Q: What does GGA-PBEsol give for a free-standing 2D crystal of ordered PbSe0.5S0.5 (remark: doubtful: the cell and its end members may not have kept one structure)?
A: The energy of mixing from PbSe and PbS as such sheets is 10.26 meV/atom.